Calculated properties

We ran r2SCAN+rVV10 on C8H7NO6 (space group P21/m) and found that its bulk over shear modulus is 2.61, its longitudinal sound speed is 4.66 km/s, its transverse sound speed is 2.35 km/s, its mean sound speed is 2.63 km/s, its Debye temperature is 373 K and its minimum lattice thermal conductivity is 1.2 W/(m K).
When Sc₂Pt₂In (space group P4/mbm) is calculated with DFT-r2SCAN, the shear modulus is 44.0 GPa, the Young's modulus is 118 GPa, the Poisson ratio is 0.34, the density is 10.4 g/cm³, the hydrostatic bulk modulus is 125 GPa and the universal anisotropy index is 0.13.
When BaAc3Fe4O12 (space group Amm2) is calculated with r2SCAN+U, the net magnetic moment is 0.00 μB per atom.
We ran DFT-r2SCAN on HfZr₂NiPd₃As₄ (space group Pm) and found that its shear modulus is 58.2 GPa, its Young's modulus is 153 GPa, its Poisson ratio is 0.31, its density is 8.86 g/cm³, its hydrostatic bulk modulus is 135 GPa and its universal anisotropy index is 0.19.
When Zr3RuAl3Si2 (space group P-62m) is calculated with DFT-r2SCAN, the resistivity times mean free path along worst axis is 29.0 ×10⁻¹⁶ Ω m² and the spin polarisation of current is -6 %.
We ran r2SCAN+rVV10 on KTlNbCl6 (space group P-31c) and found that its calculated least direct gap is 0.46 eV and its calculated band gap with spin-orbit coupling is 0.36 eV.
We ran DFT-r2SCAN on BaYPd2In4 (space group Amm2) and found that its reflectance (450 nm) is 57 %, its reflectance (550 nm) is 57 %, its reflectance (633 nm) is 54 % and its reflectance (650 nm) is 53 %.
We ran DFT-r2SCAN on Rh₂TaSn (space group I4/mmm) and found that its shear modulus is 68.1 GPa, its Young's modulus is 185 GPa, its Poisson ratio is 0.36, its density is 13.1 g/cm³, its hydrostatic bulk modulus is 222 GPa and its universal anisotropy index is 0.43.
We ran DFT-r2SCAN on the 99Ru Mössbauer spectrum of ScCo₂RuB (space group P4/mmm) and found that its isomer shift against Ru metal (Ru) is -0.18 mm/s, its quadrupole coupling (Ru) is -0.80 mm/s, its field gradient Vzz (Ru) is -10.3 ×10²¹ V/m² and its field gradient's asymmetry (Ru) is 0.00.
We ran r2SCAN+U on KWF5 (space group C2/c) and found that its field gradient Vzz (K) is -0.89 ×10²¹ V/m², its field gradient's asymmetry (K) is 0.58, its quadrupole coupling size (K) is 1.30 MHz, its highest NQR line (K) is 0.684 MHz, its field gradient Vzz (W) is -8.81 ×10²¹ V/m² and its field gradient's asymmetry (W) is 0.22.
We ran r2SCAN+rVV10 on K3SnBr6 (space group R-3) and found that its formation energy is -1.47 eV per atom.
We ran DFT-r2SCAN on Ca₂RhIrSb₂ (space group Ibam) and found that its mean Bader basin volume (Ca) is 14.5 Å³, its mean Bader basin volume (Rh) is 19.7 Å³, its mean Bader basin volume (Ir) is 22.4 Å³ and its mean Bader basin volume (Sb) is 32.5 Å³.